Simulation summary

Q: What does HSE06 + transition-state theory with a kT/h prefactor give for an intact Si-O bond near the SiO2/4H-SiC interface on the (11-20) face (0.2 Å into the 4H-SiC from interface 1, total charge 0, reaction: Si-O + H2 → Si-H + H-O) (remark: one path at one site in one model; not checked against measurements)?
A: The log10 of the ZPE-corrected forward rate constant in s⁻¹ at 125 °C is -29.3, the log10 of the ZPE-corrected forward rate constant in s⁻¹ at 400 °C is -11.8, the log10 of the backward rate constant in s⁻¹, including ZPE correction, at 125 °C is -5.6 and the log10 of the backward rate constant in s⁻¹, including ZPE correction, at 400 °C is 2.2.

Q: What does r2SCAN+rVV10 + transition-state theory with a kT/h prefactor give for an O vacancy near the SiO2/strained-Si0.5Ge0.5(001) interface, strain set by Si (5.7 Å into the amorphous SiO2 from interface 1, total charge 0, reaction: Si-Si + H2 → Si-H + H-Si) (remark: one path at one site in one model; the reactants have a lower arrangement; not checked against measurements)?
A: The log10 of the ZPE-corrected forward rate constant in s⁻¹ at 125 °C is -7.9 and the log10 of the ZPE-corrected forward rate constant in s⁻¹ at 400 °C is 0.8.